crystal & space group & system & functional & remark & result & experiment \\
\hline
SmFe6Ga6 & Immm & - & r²SCAN & 4f moments left out & maximum local moment m$_{max}$ 2.49 Bohr magnetons; μ$_{0M}$ 0.82 T; absolute value of the spin polarization at E$_F$ 34 %; energy of the lowest non-ferromagnetic order relative to the ferromagnetic state 19 meV per magnetic atom & - \\
Zr$_3$Ta$_3$N & #227 & oxygen interstitial (O$_\text{i}$) & r²SCAN & - & binding energy (BE) of one additional O atom 5.32 eV; effective volume of one added oxygen atom 1.9 Å^3; ΔM$_{tot}$ of the cell on adding one O atom 0.00 Bohr magnetons & - \\
Ru$_3$P$_2$ & #164 & compare: mixture & BEEF-vdW & - & E$_f$ (BEEF-vdW) -0.475 eV atom⁻¹; BEEF-vdW ensemble spread in E$_{form}$ 0.119 eV atom⁻¹; spread in the energy relative to the mixture of competing phases 37 meV atom⁻¹; ensemble probability of stability against decomposition into its competing phases 70 % & - \\
ErNiP & P63/mmc & - & r2SCAN, for its lowest face & - & surface energy γ 1.51 J/m²; Φ 3.67 eV & - \\
(11$\bar{2}$0)-oriented Sr$_3$MgTiO$_6$ surface & #167 & - & r²SCAN & - & ionization potential (IP) 3.58 eV & - \\
EuIn$_2$ & #194 & - & r²SCAN & - & ΔE$_f$ -0.65 eV atom⁻¹ & - \\
ordered CdTe$_{0.25}$S$_{0.75}$ & #121 & - & r²SCAN & - & ΔE$_f$ -0.73 eV atom⁻¹ & - \\
indium germanate & #227 & - & r2SCANh & - & ΔE$_f$ -1.85 eV atom⁻¹ & - \\
(101)-oriented Fe$_2$NiB surface & #62 & - & r²SCAN & - & E$_{surf}$ 2.43 J/m² & - \\
NaAg$_2$CuTe$_2$ & #160 & - & r²SCAN & - & net spin moment 0.00 Bohr magnetons per atom & - \\
Mg6Rh & Cmcm & - & r²SCAN & - & ΔE$_f$ -0.20 eV atom⁻¹ & - \\
CaCu2Zn9 & I41/amd & - & RPBE & +0.72 eV on another face & ΔE(*H) − ΔE(*CO) (GGA-RPBE) 0.31 eV & - \\
(101)-oriented NiTi$_7$(CO$_3$)$_{16}$ surface & #2 & treated as non-magnetic & r²SCAN & - & E$_{surf}$ 0.84 J/m² & - \\
Pb$_{15}$Zr$_{16}$MoO$_{48}$ & #1 & - & HSE06 & - & calculated E$_{gap}$ 1.92 eV & - \\
(0001)-oriented SrGeTeO$_6$ surface & #149 & - & HSE06, as a correction to r2SCAN & about 2.9 eV more on a face of like energy & E$_{vac}$ − E$_C$ (HSE06) 0.38 eV; HSE06-calculated ionization energy (IE) 5.63 eV & - \\
Ag(AsF$_6$)F & #62 & - & HSE06 & - & calculated E$_{gap}$ 2.95 eV & - \\
FeCo4Ga5 & P4/mmm & - & r²SCAN & - & maximum local moment m$_{max}$ 2.37 Bohr magnetons; μ$_{0M}$ 0.00 T; absolute value of the spin polarization at E$_F$ 0.00 %; energy of the lowest non-ferromagnetic order relative to the ferromagnetic state -15 meV per magnetic atom & - \\
barium metasilicate & #19 & - & r²SCAN & - & depth of the in-gap state of the self-trapped hole 2.52 eV; E$_{ST}$ (hole) 0.99 eV; depth of the small hole polaron state localised on oxygen 2.52 eV & - \\
ThCr2Si2-type LaPd$_2$As$_2$ & - & - & r²SCAN & - & volume 19.6 Å^3/atom & - \\
Ca6SnO8 & Fm-3m & - & r²SCAN & - & theoretical density 3.75 g cm⁻³; formation energy ΔE$_{cp}$ relative to the most competing phases 14 meV atom⁻¹; cohesive energy of the solid 5.54 eV atom⁻¹ & - \\
PdTeSe & #156 & - & optB86b-vdW & - & theoretical density 7.84 g cm⁻³; formation energy ΔE$_{cp}$ relative to the most competing phases -7 meV atom⁻¹; electronic DOS g(E$_F$) 0.47 per eV per atom & - \\
MnCo$_2$Ga$_4$ & #123 & - & r²SCAN & - & average energy of a set of vacancies 0.49 eV & - \\
ZnIn$_4$P$_4$S & #160 & - & r²SCAN & - & ΔE$_f$ -0.46 eV atom⁻¹ & - \\
Sr$_2$AgCd & #38 & - & r2SCAN+rVV10 & - & calculated E$_{gap}$ 0.00 eV & - \\
LaRhGeO & #129 & - & HSE06 & - & calculated E$_{gap}$ 0.00 eV & - \\
LiTa11Si24 & C2 & - & PBEsol & - & shear modulus 138 GPa; E 331 GPa & - \\
Hf2O & Pnnm & (110) surface & r²SCAN & - & E$_{surf}$ 1.99 J/m² & - \\
KV2Te3 & R-3m & - & r2SCAN+rVV10 & - & theoretical density 5.29 g cm⁻³; formation energy ΔE$_{cp}$ relative to the most competing phases 51 meV atom⁻¹; cohesive energy of the solid 3.74 eV atom⁻¹; electronic DOS g(E$_F$) 0.94 per eV per atom & - \\
zinc cyanamide & #122 & - & r²SCAN & - & bulk modulus K 77 GPa & - \\
Li5TaO5 & C2/m & - & HSE06 & - & calculated minimum vertical gap between the valence and conduction bands 5.52 eV & - \\
alumotantite (aluminum tantalate) & - & - & r²SCAN & - & theoretical density 7.52 g cm⁻³; formation energy ΔE$_{cp}$ relative to the most competing phases -27 meV atom⁻¹; cohesive energy of the solid 7.03 eV atom⁻¹ & density 7.47 g/cm³ (alumotantite) \\
(11$\bar{2}$)-oriented CsI$_4$ surface & #14 & - & r2SCAN+rVV10 & - & E$_{surf}$ 0.19 J/m² & - \\